Simulation summary

Compound & Case & Functional & Remark & Transition level above valence band of 4H-SiC (+1/0) [eV] \\
\hline
Si vacancy with added 3 H near the interface of SiO2 on the polar faces of 4H-SiC & interface 1 (SiO₂ on the silicon face, (0001), of 4H-SiC), 0.7 Å into the 4H-SiC & TASK & one site in one model; one charge is only metastable; the same calculation in HSE06 missed its lab check & -0.32 \\